First-principles data

1. ordered In₀.₇₅Ga₀.₂₅Te₀.₂₅Se₀.₇₅ (space group P3m1, no. 156), point defect I_Se (site 1 of 3), sublattice concentration 1/12: r2SCAN+D3(BJ) cell length a 4.072 Å, cell length c 17.02 Å, avg. dopant–NN distance (3 neighbors) 2.864 Å, per-atom volume change ΔV/V_0 1.887 %
2. FeAl (iron monoaluminide), (110)-cut slab, ~8 Å thick: DFT (LDA) workfunction 4.61 eV
3. ZrSnS4 (space group P2/m): SevenNet-0+D3(BJ) (machine-learned potential) cell volume per atom 21.8 Å^3/atom
4. Ba₂SnO₄ (barium orthostannate), (001)-cut slab, ~13 Å thick: DFT-r2SCAN ionization potential 3.88 eV
5. Mo2Fe (space group Fmmm), (001) surface, 6.4 Å film: DFT-PBE average nearest-neighbor distance 2.578 Å, slab thickness between the outermost nuclei 4.084 Å, shortest interatomic distance 2.578 Å
6. CoGa2O4 (space group Fd-3m): DFT-HSE06 calculated maximum bandgap in the neighbourhood of the Fermi energy 3.312 eV, calculated HOMO-LUMO energy gap ΔE_HL 3.312 eV, maximum spin magnetic moment on a single atom 2.700 Bohr magnetons; vs observed: optical gap = 3.55 eV (single crystal, melt-grown bulk, ellipsometry)
7. Pb4SnSe5 (space group R-3m), (010) surface, 8.6 Å film: DFT-PBE ionization potential 4.48 eV
8. antifluorite lithium sulfide (space group Fm-3m, no. 225), (110) face, 8.1 Å thick: DFT-r2SCAN surface energy 0.60 J m-2